Relaxed structures from a DFT study of interstitial H near the interface of HfO2 on GaN(0001)

They can include metastable forms and reference structures, such as a clean host or a free molecule. Learned potentials proposed many of the starting structures, and made any amorphous part.

A periodic cell (Ga75H5Hf36N75O73, charge +1), relaxed in r2SCAN:
264
Lattice="11.4785 0 0 -0.4415 11.47 0 0.3635 -0.1144 23.3649" pbc="T T T"
N 6.722 0.435 0.071
N 8.928 2.623 0.076
N 5.762 3.415 0.088
N 4.887 6.411 0.127
N 10.264 7.893 0.078
N 1.005 10.282 0.098
N 0.594 1.639 0.154
N 2.56 4.019 0.209
N 10.952 4.745 0.24
N 1.855 7.058 0.19
N 7.014 8.653 0.195
N 4.173 9.371 0.201
N 3.663 1.011 0.326
N 8 5.654 0.255
N 9.341 10.957 0.302
Ga 4.376 4.608 0.738
Ga 1.228 5.308 0.705
Ga 0.558 8.465 0.684
Ga 8.832 9.102 0.695
Ga 2.809 10.621 0.742
Ga 8.482 0.862 0.775
Ga 5.394 1.652 0.846
Ga 10.711 2.913 0.794
Ga 7.534 3.809 0.781
Ga 9.808 6.154 0.814
Ga 5.849 10.094 0.828
Ga 2.256 2.223 0.913
Ga 6.632 6.884 0.94
Ga 3.577 7.645 0.895
Ga -0.324 11.422 0.954
N 8.47 0.767 2.74
N 4.479 4.598 2.733
N 0.511 8.433 2.697
N 8.894 9.154 2.707
N 2.741 10.682 2.743
N 5.386 1.555 2.786
N 2.28 2.252 2.842
N 10.665 2.979 2.774
N 7.588 3.832 2.754
N 9.746 6.141 2.772
N 6.665 6.881 2.844
N 3.616 7.659 2.822
N 5.842 9.993 2.785
N 1.386 5.347 2.9
N -0.37 11.444 2.857
Ga 6.718 0.285 3.422
Ga 3.63 0.977 3.412
Ga 8.886 2.524 3.412
Ga 5.82 3.34 3.399
Ga 2.795 4.004 3.413
Ga 10.915 4.763 3.371
Ga 7.994 5.611 3.438
Ga 4.902 6.358 3.448
Ga 1.848 7.259 3.402
Ga 10.228 7.924 3.389
Ga 7.145 8.688 3.407
Ga 4.084 9.456 3.407
Ga 0.985 10.183 3.416
Ga 9.318 10.926 3.401
Ga 0.51 1.757 3.473
H 1.215 5.351 3.913
N 11.1 4.827 5.345
N 6.712 0.247 5.364
N 3.614 0.997 5.359
N 0.506 1.77 5.405
N 8.908 2.535 5.371
N 5.814 3.316 5.351
N 2.715 4.073 5.368
N 8.018 5.602 5.384
N 4.92 6.365 5.386
N 1.823 7.124 5.363
N 10.225 7.897 5.354
N 7.142 8.658 5.364
N 4.057 9.416 5.362
N 0.961 10.171 5.372
N 9.335 10.934 5.357
Ga 11.541 -0.027 6.002
Ga 8.472 0.742 6.015
Ga 5.384 1.516 5.975
Ga 2.286 2.271 5.992
Ga 10.667 3.048 6.037
Ga 7.583 3.811 6.002
Ga 4.49 4.581 6.003
Ga 9.787 6.118 6.013
Ga 6.689 6.885 6.02
Ga 3.596 7.641 6.014
Ga 0.499 8.396 6.024
Ga 8.898 9.161 6.026
Ga 5.821 9.929 6.005
Ga 2.731 10.682 6.001
Ga 1.388 5.341 6.06
N 5.393 1.493 7.911
N 2.286 2.269 7.932
N 7.592 3.798 7.949
N 4.495 4.574 7.939
N 2.723 10.674 7.944
N 11.541 -0.016 7.952
N 8.475 0.722 7.965
N 10.678 3.051 8.005
N 1.386 5.333 7.994
N 9.784 6.102 7.973
N 6.682 6.878 7.975
N 3.585 7.626 7.969
N 0.492 8.382 7.978
N 8.897 9.157 7.983
N 5.812 9.91 7.952
Ga 3.628 0.997 8.537
Ga 5.813 3.274 8.537
Ga 6.7 0.214 8.589
Ga 0.537 1.749 8.601
Ga 8.897 2.502 8.587
Ga 2.741 4.043 8.561
Ga 8.007 5.595 8.587
Ga 4.913 6.355 8.609
Ga 1.826 7.127 8.624
Ga 7.133 8.662 8.649
Ga 4.054 9.409 8.602
Ga 0.946 10.182 8.566
Ga 9.358 10.927 8.647
Ga 11.094 4.846 8.654
Ga 10.199 7.883 8.652
N 6.707 0.191 10.532
N 3.651 0.996 10.457
N 5.815 3.25 10.458
N 2.772 4.027 10.491
N 7.981 5.579 10.532
N 0.938 10.187 10.497
N 0.567 1.755 10.574
N 8.897 2.473 10.555
N 4.884 6.348 10.572
N 1.802 7.109 10.6
N 10.187 7.873 10.609
N 7.12 8.669 10.603
N 4.037 9.407 10.555
N 9.38 10.925 10.61
N 11.109 4.851 10.659
Ga 7.55 3.775 11.049
Ga 2.378 2.253 11.124
Ga 10.675 3.021 11.076
Ga 4.533 4.521 11.138
Ga 1.477 5.267 11.148
Ga 0.469 8.44 11.124
Ga 2.71 10.706 11.075
Ga 8.444 0.659 11.178
Ga 5.404 1.485 11.15
Ga 6.674 6.883 11.16
Ga 3.571 7.649 11.202
Ga 11.582 -0.035 11.254
Ga 9.7 6.112 11.3
Ga 5.774 9.934 11.284
Ga 8.881 9.151 11.36
O 10.592 2.794 12.929
O 7.502 3.644 12.91
O 2.091 5.252 12.95
H 8.864 9.243 12.91
O 2.5 11.002 12.857
O 5.392 1.262 12.95
O 2.518 2.341 13.008
O 4.821 4.21 12.96
O 6.407 6.861 13.001
O 0.625 8.613 12.995
O 0.333 0.052 13.127
O 8.308 0.592 13.106
O 9.218 6.228 13.065
O 3.392 7.851 13.087
O 5.638 9.913 13.142
Hf 8.811 2.453 13.898
Hf 1.531 7.024 13.887
Hf 0.7 1.907 13.954
Hf 3.947 0.787 14.133
Hf 6.473 5.07 14.109
Hf 5.134 8.002 14.196
Hf 1.231 10.169 14.334
Hf 3.373 4.337 14.361
O 4.719 6.009 14.639
Hf 6.895 11.044 14.639
O 11.424 5.959 14.651
O 8.876 4.109 15.035
Hf 9.414 6.192 15.001
O 6.821 8.974 14.971
O 1.474 3.401 15.129
O 1.896 0.809 15.169
O 3.092 10.416 15.151
O 10.459 1.832 15.355
O 4.013 2.488 15.416
O 2.41 5.908 15.421
O 5.583 0.353 15.543
O 7.758 1.706 15.545
O 1.429 8.269 15.471
O 7.419 6.332 15.612
O 5.999 4.079 15.801
O -0.136 10.177 15.803
O 8.557 10.697 15.884
O 4.283 8.327 16.131
O 9.704 7.931 16.226
Hf 0.681 4.904 16.285
Hf 10.701 0.177 16.676
Hf 6.016 2.191 16.704
Hf 7.821 8.777 16.662
O 9.957 5.258 16.808
Hf 4.203 10.335 16.837
Hf 2.543 2.119 16.925
Hf 9.322 3.12 16.886
Hf 2.97 7.064 17.032
O 6.253 10.138 17.12
O 2.444 4.226 17.247
Hf 0.014 8.576 17.161
O 4.584 5.807 17.349
Hf 6.613 5.448 17.443
O 0.737 6.546 17.475
O 0.863 1.246 17.593
O 7.507 3.437 17.603
O 11.317 3.615 17.594
O 3.541 0.429 17.695
O 6.846 7.494 17.946
O 2.079 8.855 17.872
O 9.788 1.436 18.029
O 4.331 2.707 18.145
O 10.674 10.202 18.183
O 6.149 0.9 18.354
O 8.24 9.534 18.649
Hf 3.72 4.6 18.826
Hf 10.352 5.618 18.787
O 8.387 5.796 18.766
O 4.45 9.849 18.855
O 2.982 6.601 19.135
O 10.507 7.634 19.092
Hf 6.432 10.536 19.138
Hf 11.513 2.323 19.205
O 5.786 4.764 19.251
O 1.941 3.166 19.458
Hf 4.364 1.002 19.625
O 10.032 3.757 19.627
Hf 7.925 7.559 19.74
Hf 2.87 8.92 19.719
Hf 9.689 10.469 19.93
O 11.454 0.573 20.281
O 8.403 0.152 20.407
O 6.488 8.917 20.443
O 2.43 10.731 20.365
O 5.769 -0.011 20.748
O 5.53 2.431 20.729
O 1.407 7.945 20.878
O 3.826 4.666 20.991
O 9.95 5.943 21.037
O 9.086 8.732 20.98
O 4.044 7.95 21.097
O 2.886 1.538 21.194
Hf 6.096 4.352 21.154
O 1.202 5.234 21.175
O 6.857 6.431 21.165
O 11.206 9.856 21.211
O 11.538 2.846 21.331
O 7.902 3.401 21.251
Hf 10.887 7.801 21.263
Hf 2.684 6.441 21.437
Hf 7.125 1.303 21.474
Hf 2.002 3.365 21.521
Hf 1.465 -0.056 21.576
Hf 9.908 3.971 21.649
Hf 5.798 8.031 22.051
H 8.235 5.781 22.631
H 3.984 1.011 22.675
H 9.794 10.851 22.654

A periodic cell (Ga75H5Hf36N75O73, net moment 1 μB), relaxed in r2SCAN:
264
Lattice="11.4785 0 0 -0.4415 11.47 0 0.3635 -0.1144 23.3649" pbc="T T T"
N 8.908 2.637 0.006
N 10.284 7.946 0.026
N 6.723 0.441 0.061
N 0.638 1.63 0.068
N 5.779 3.412 0.075
N 2.622 4 0.147
N 4.904 6.415 0.118
N 1.911 7.121 0.143
N 1.018 10.29 0.076
N 8.006 5.645 0.176
N 7.031 8.658 0.181
N 4.192 9.382 0.19
N 3.671 1.016 0.3
N 9.352 10.985 0.284
N 11.047 4.783 0.515
Ga 10.714 2.846 0.659
Ga 9.778 6.235 0.708
Ga 0.585 8.472 0.685
Ga 8.841 9.132 0.692
Ga 2.819 10.627 0.737
Ga 8.476 0.875 0.769
Ga 5.397 1.655 0.85
Ga 7.536 3.814 0.781
Ga 4.403 4.604 0.755
Ga 1.419 5.367 0.774
Ga 5.863 10.1 0.832
Ga 2.28 2.24 0.906
Ga 6.648 6.888 0.938
Ga 3.6 7.664 0.917
Ga -0.303 11.425 0.941
Ga 11.045 4.786 2.577
N 8.469 0.78 2.73
N 10.662 2.925 2.695
N 7.59 3.838 2.743
N 4.457 4.597 2.74
N 9.725 6.176 2.703
N 0.524 8.412 2.691
N 8.9 9.166 2.695
N 2.746 10.691 2.732
N 5.384 1.56 2.782
N 2.277 2.276 2.829
N 1.401 5.353 2.765
N 6.675 6.877 2.838
N 3.591 7.647 2.836
N 5.839 9.991 2.783
N -0.355 11.441 2.839
Ga 6.718 0.288 3.418
Ga 3.621 0.995 3.409
Ga 8.908 2.546 3.404
Ga 5.808 3.35 3.397
Ga 2.703 4.079 3.423
Ga 8.027 5.611 3.432
Ga 4.901 6.359 3.443
Ga 1.801 7.131 3.42
Ga 10.237 7.92 3.374
Ga 7.152 8.689 3.402
Ga 4.071 9.445 3.408
Ga 0.995 10.161 3.408
Ga 9.326 10.938 3.389
Ga 0.513 1.765 3.459
H 11.155 4.838 4.6
N 5.824 3.318 5.35
N 10.228 7.897 5.349
N 9.341 10.941 5.349
N 6.715 0.251 5.361
N 3.613 1.002 5.358
N 0.509 1.774 5.398
N 8.918 2.539 5.368
N 2.72 4.075 5.379
N 8.028 5.606 5.383
N 4.925 6.367 5.386
N 1.827 7.127 5.381
N 7.147 8.661 5.361
N 4.061 9.422 5.363
N 0.965 10.169 5.367
N 11.114 4.833 5.613
Ga 11.548 -0.029 5.998
Ga 8.473 0.745 6.01
Ga 5.386 1.52 5.972
Ga 2.288 2.278 5.995
Ga 7.591 3.815 6.003
Ga 4.498 4.581 6
Ga 6.69 6.887 6.017
Ga 3.6 7.648 6.011
Ga 0.503 8.395 6.027
Ga 8.903 9.169 6.022
Ga 5.824 9.932 6.002
Ga 2.732 10.685 5.998
Ga 10.66 2.999 6.091
Ga 1.451 5.362 6.082
Ga 9.755 6.158 6.066
N 5.395 1.495 7.912
N 2.285 2.271 7.94
N 4.499 4.575 7.942
N 2.723 10.675 7.946
N 11.543 -0.014 7.955
N 8.477 0.726 7.966
N 10.677 3.04 8.047
N 7.597 3.801 7.955
N 1.402 5.339 8.029
N 9.777 6.114 8.014
N 6.684 6.88 7.979
N 3.588 7.63 7.974
N 0.49 8.382 7.987
N 8.899 9.162 7.985
N 5.814 9.913 7.953
Ga 3.629 0.997 8.533
Ga 5.816 3.277 8.536
Ga 6.703 0.214 8.587
Ga 0.544 1.744 8.62
Ga 8.893 2.5 8.605
Ga 2.747 4.044 8.574
Ga 8.002 5.596 8.604
Ga 4.914 6.357 8.609
Ga 1.831 7.132 8.637
Ga 7.135 8.665 8.649
Ga 4.057 9.411 8.601
Ga 0.946 10.181 8.567
Ga 9.359 10.931 8.648
Ga 11.103 4.851 8.667
Ga 10.198 7.894 8.671
N 6.711 0.19 10.535
N 3.653 0.992 10.456
N 5.816 3.251 10.461
N 2.777 4.024 10.508
N 7.978 5.578 10.549
N 0.936 10.184 10.502
N 0.571 1.751 10.599
N 8.894 2.471 10.575
N 4.884 6.349 10.579
N 1.804 7.111 10.622
N 10.183 7.878 10.632
N 7.119 8.671 10.609
N 4.04 9.408 10.56
N 9.379 10.926 10.619
N 11.11 4.853 10.68
Ga 5.407 1.485 11.139
Ga 2.385 2.249 11.127
Ga 10.674 3.023 11.081
Ga 7.548 3.774 11.057
Ga 4.537 4.523 11.145
Ga 0.467 8.439 11.134
Ga 2.709 10.704 11.069
Ga 8.443 0.658 11.189
Ga 1.48 5.266 11.158
Ga 6.672 6.886 11.161
Ga 3.574 7.651 11.205
Ga 11.581 -0.041 11.26
Ga 9.698 6.112 11.312
Ga 5.774 9.936 11.287
Ga 8.877 9.155 11.37
O 5.393 1.268 12.942
O 10.585 2.799 12.941
O 7.496 3.64 12.921
H 8.848 9.256 12.922
O 2.492 10.998 12.854
O 2.532 2.317 13.015
O 4.833 4.217 12.973
O 2.115 5.247 12.963
O 6.403 6.868 13.007
O 0.62 8.618 13.009
O 0.327 0.042 13.141
O 8.303 0.594 13.127
O 9.185 6.222 13.076
O 3.388 7.86 13.096
O 5.637 9.921 13.152
Hf 0.698 1.905 13.938
Hf 8.809 2.457 13.907
Hf 1.533 7.02 13.877
Hf 3.946 0.791 14.111
Hf 6.481 5.079 14.108
Hf 5.132 8.009 14.194
Hf 1.23 10.166 14.334
Hf 3.39 4.346 14.376
O 4.721 6.021 14.646
O 11.415 5.958 14.64
Hf 6.899 11.037 14.653
O 8.854 4.112 15.046
Hf 9.408 6.196 15.004
O 6.831 8.968 14.969
O 1.472 3.399 15.107
O 3.092 10.423 15.144
O 1.879 0.81 15.18
O 10.46 1.835 15.36
O 4.02 2.48 15.415
O 2.402 5.907 15.424
O 5.584 0.365 15.529
O 1.437 8.261 15.474
O 7.76 1.718 15.575
O 7.415 6.34 15.63
O 5.979 4.089 15.8
O -0.13 10.173 15.813
O 8.573 10.694 15.883
O 4.285 8.34 16.131
O 9.699 7.933 16.229
Hf 0.673 4.892 16.267
Hf 10.704 0.184 16.67
Hf 6.005 2.196 16.698
Hf 7.817 8.77 16.665
O 9.951 5.257 16.798
Hf 4.213 10.35 16.819
Hf 2.533 2.098 16.897
Hf 9.297 3.115 16.905
Hf 2.954 7.085 17.018
O 6.269 10.167 17.095
O 2.429 4.193 17.222
Hf 0.012 8.579 17.169
O 4.552 5.808 17.338
Hf 6.581 5.459 17.444
O 0.724 6.534 17.462
O 0.869 1.256 17.635
O 7.479 3.453 17.61
O 11.305 3.607 17.575
O 3.532 0.413 17.677
O 2.059 8.863 17.872
O 9.777 1.425 18.027
O 6.81 7.513 17.951
O 4.27 2.693 18.169
O 10.671 10.215 18.188
O 6.132 0.912 18.345
O 8.233 9.543 18.642
O 8.378 5.83 18.741
Hf 3.668 4.605 18.818
Hf 10.343 5.636 18.756
O 4.462 9.839 18.825
O 2.952 6.606 19.116
O 10.532 7.642 19.067
Hf 6.428 10.549 19.128
Hf 11.503 2.355 19.214
O 5.745 4.761 19.245
O 1.846 3.323 19.499
Hf 4.332 1 19.621
O 9.949 3.746 19.554
Hf 7.899 7.575 19.743
Hf 2.881 8.933 19.706
Hf 9.68 10.497 19.923
O 11.429 0.618 20.311
O 8.379 0.167 20.397
O 2.464 10.746 20.365
O 6.488 8.938 20.451
O 5.751 -0.011 20.733
O 5.463 2.428 20.75
O 1.416 7.971 20.851
O 9.096 8.742 20.95
O 3.792 4.69 20.977
O 9.948 5.941 21.008
O 2.818 1.579 21.104
O 6.842 6.43 21.146
O 4.058 7.964 21.067
O 7.821 3.387 21.176
Hf 6.001 4.362 21.155
Hf 10.905 7.819 21.229
O 11.218 9.871 21.166
O 1.165 5.285 21.323
O 11.444 2.935 21.356
Hf 2.682 6.47 21.443
Hf 7.085 1.307 21.47
Hf 1.472 -0.042 21.566
Hf 1.944 3.404 21.564
Hf 9.75 3.971 21.554
Hf 5.79 8.046 22.063
H 8.157 5.791 22.57
H 9.797 10.882 22.635
H 4.003 1.021 22.651

A periodic cell (Ga75H5Hf36N75O73, net moment 1 μB), relaxed in r2SCAN:
264
Lattice="11.4785 0 0 -0.4415 11.47 0 0.3635 -0.1144 23.3649" pbc="T T T"
N 6.713 0.431 0.064
N 8.945 2.615 0.061
N 5.771 3.388 0.063
N 2.559 3.985 0.097
N 10.978 4.731 0.123
N 4.887 6.386 0.097
N 1.831 7.031 0.107
N 10.247 7.886 0.082
N 0.997 10.27 0.085
N 0.567 1.6 0.163
N 8.001 5.644 0.242
N 6.984 8.645 0.181
N 4.157 9.355 0.194
N 9.325 10.949 0.291
N 3.667 0.988 0.357
Ga 8.796 9.103 0.646
Ga 4.363 4.577 0.706
Ga 0.568 8.444 0.653
Ga 8.475 0.862 0.764
Ga 10.729 2.921 0.797
Ga 7.54 3.796 0.764
Ga 1.257 5.274 0.78
Ga 9.827 6.108 0.781
Ga 5.829 10.09 0.821
Ga 2.798 10.606 0.75
Ga 5.391 1.638 0.858
Ga 2.242 2.211 0.882
Ga 6.623 6.866 0.921
Ga 3.549 7.613 0.865
Ga -0.34 11.398 0.964
N 8.463 0.777 2.734
N 7.57 3.826 2.739
N 4.436 4.582 2.706
N 9.766 6.118 2.75
N 0.515 8.412 2.671
N 8.848 9.178 2.67
N 2.726 10.677 2.746
N 5.378 1.55 2.791
N 2.264 2.268 2.819
N 10.672 3.015 2.773
N 1.348 5.332 2.751
N 6.659 6.864 2.83
N 3.571 7.63 2.799
N 5.817 9.986 2.78
N -0.378 11.425 2.864
Ga 10.191 7.947 3.183
Ga 6.708 0.282 3.415
Ga 3.608 0.99 3.395
Ga 0.502 1.76 3.45
Ga 8.896 2.547 3.397
Ga 5.79 3.344 3.383
Ga 2.689 4.069 3.394
Ga 11.075 4.809 3.393
Ga 8.011 5.597 3.412
Ga 4.88 6.34 3.414
Ga 1.796 7.117 3.381
Ga 7.114 8.674 3.381
Ga 4.051 9.427 3.391
Ga 0.982 10.155 3.409
Ga 9.304 10.936 3.386
H 10.97 7.099 4.905
N 3.606 1 5.349
N 5.795 3.308 5.341
N 10.32 7.797 5.302
N 7.148 8.634 5.348
N 9.341 10.906 5.349
N 6.709 0.235 5.362
N 0.498 1.765 5.392
N 8.901 2.522 5.365
N 2.696 4.074 5.357
N 11.076 4.831 5.375
N 7.988 5.58 5.371
N 4.907 6.354 5.364
N 1.805 7.125 5.361
N 4.053 9.405 5.354
N 0.968 10.184 5.37
Ga 11.544 -0.022 6.003
Ga 8.465 0.737 6.011
Ga 5.374 1.511 5.967
Ga 2.277 2.275 5.982
Ga 10.661 3.035 6.033
Ga 7.557 3.783 5.996
Ga 4.468 4.572 5.99
Ga 1.375 5.335 6.022
Ga 6.665 6.862 6.012
Ga 3.589 7.628 5.999
Ga 8.844 9.189 6.034
Ga 5.809 9.921 5.996
Ga 2.743 10.693 5.997
Ga 9.704 6 6.098
Ga 0.589 8.453 6.089
N 5.387 1.491 7.908
N 2.279 2.27 7.929
N 7.583 3.794 7.949
N 4.486 4.571 7.934
N 5.81 9.906 7.946
N 2.72 10.677 7.945
N 11.539 -0.016 7.955
N 8.472 0.715 7.964
N 10.67 3.046 8.008
N 1.375 5.335 7.987
N 9.765 6.092 8.016
N 6.673 6.871 7.972
N 3.577 7.626 7.963
N 0.492 8.39 8.009
N 8.906 9.141 7.965
Ga 3.621 1.003 8.542
Ga 5.802 3.271 8.539
Ga 6.693 0.213 8.589
Ga 0.534 1.754 8.607
Ga 8.892 2.499 8.591
Ga 2.727 4.047 8.557
Ga 7.981 5.584 8.616
Ga 4.9 6.352 8.604
Ga 1.827 7.114 8.634
Ga 7.124 8.655 8.644
Ga 4.047 9.408 8.6
Ga 0.948 10.198 8.593
Ga 9.36 10.928 8.65
Ga 11.1 4.834 8.669
Ga 10.2 7.875 8.669
N 6.699 0.199 10.536
N 3.643 1.006 10.465
N 5.811 3.253 10.464
N 2.764 4.035 10.495
N 0.935 10.197 10.519
N 0.564 1.76 10.582
N 8.891 2.476 10.563
N 7.972 5.582 10.556
N 4.877 6.355 10.571
N 1.797 7.114 10.613
N 10.181 7.877 10.622
N 7.118 8.678 10.594
N 4.031 9.415 10.556
N 9.377 10.927 10.613
N 11.102 4.854 10.675
Ga 2.371 2.265 11.138
Ga 10.67 3.023 11.089
Ga 7.544 3.774 11.065
Ga 4.527 4.527 11.134
Ga 0.465 8.447 11.14
Ga 2.71 10.718 11.092
Ga 8.439 0.664 11.181
Ga 5.395 1.491 11.164
Ga 1.469 5.273 11.162
Ga 6.663 6.895 11.157
Ga 3.566 7.657 11.204
Ga 11.576 -0.022 11.272
Ga 9.696 6.114 11.322
Ga 5.769 9.941 11.279
Ga 8.875 9.158 11.364
O 10.591 2.802 12.941
O 7.508 3.664 12.931
H 8.848 9.25 12.914
O 2.498 11.032 12.871
O 5.366 1.286 12.967
O 2.511 2.383 13.031
O 4.82 4.228 12.959
O 2.084 5.263 12.966
O 6.406 6.906 12.996
O 0.618 8.634 13.012
O 0.325 0.084 13.144
O 8.302 0.606 13.107
O 9.217 6.232 13.09
O 3.382 7.877 13.089
O 5.63 9.933 13.138
Hf 8.81 2.465 13.917
Hf 1.534 7.046 13.893
Hf 0.699 1.938 13.992
Hf 6.464 5.109 14.093
Hf 3.917 0.834 14.167
Hf 5.133 8.043 14.189
Hf 1.228 10.2 14.345
Hf 3.371 4.355 14.359
O 4.713 6.04 14.625
Hf 6.878 11.082 14.642
O 11.436 5.981 14.679
Hf 9.43 6.186 15.025
O 6.817 9.003 14.973
O 8.934 4.108 15.065
O 1.876 0.813 15.167
O 1.491 3.416 15.204
O 3.084 10.452 15.169
O 10.458 1.846 15.374
O 2.418 5.922 15.435
O 5.563 0.4 15.546
O 7.752 1.706 15.534
O 3.982 2.539 15.463
O 1.454 8.278 15.486
O 7.435 6.338 15.59
O 6.031 4.104 15.778
O 11.325 10.162 15.804
O 8.549 10.72 15.867
O 4.295 8.386 16.121
O 9.695 7.941 16.234
Hf 0.697 4.95 16.328
Hf 10.707 0.18 16.671
Hf 6.002 2.231 16.7
Hf 7.83 8.834 16.652
Hf 9.36 3.139 16.916
O 9.987 5.255 16.86
Hf 4.195 10.402 16.852
Hf 2.511 2.214 17.041
Hf 2.982 7.14 17.003
O 6.243 10.182 17.117
Hf -0.005 8.595 17.184
O 4.65 5.864 17.306
O 2.425 4.352 17.367
Hf 6.677 5.467 17.424
O 0.71 6.595 17.524
O 0.841 1.191 17.555
O 7.53 3.455 17.596
O 11.394 3.589 17.596
O 3.546 0.519 17.702
O 6.884 7.514 17.914
O 2.05 8.912 17.862
O 9.793 1.43 18.044
O 4.423 2.835 18.102
O 10.642 10.21 18.197
O 6.11 0.925 18.344
O 8.204 9.582 18.657
Hf 3.826 4.737 18.794
O 8.422 5.813 18.804
O 4.431 9.833 18.837
Hf 10.401 5.635 18.854
O 3.072 6.733 19.069
O 10.416 7.668 19.118
Hf 6.383 10.577 19.149
Hf 11.523 2.262 19.186
O 5.864 4.859 19.25
O 2.132 2.704 19.316
Hf 4.309 1.157 19.617
O 10.055 3.726 19.611
Hf 7.919 7.598 19.707
Hf 2.851 8.951 19.708
Hf 9.643 10.49 19.945
O 11.387 0.58 20.324
O 2.35 10.753 20.332
O 8.352 0.177 20.419
O 6.441 8.931 20.428
O 5.7 0.063 20.731
O 5.53 2.516 20.688
O 1.352 5.126 20.688
O 1.343 7.909 20.822
O 3.89 4.71 20.948
O 9.035 8.763 21.007
O 10.058 5.907 21.06
O 3.99 7.941 21.116
Hf 6.144 4.418 21.161
O 6.892 6.469 21.165
O 11.176 9.872 21.224
O 2.951 1.503 21.338
O 11.661 2.872 21.275
O 7.92 3.423 21.252
Hf 10.838 7.844 21.279
Hf 2.128 3.357 21.424
Hf 2.629 6.446 21.387
Hf 7.078 1.343 21.479
Hf 1.441 -0.038 21.604
Hf 9.972 3.93 21.648
Hf 5.772 8.033 22.04
H 8.254 5.764 22.616
H 9.796 10.87 22.645
H 3.983 0.977 22.703
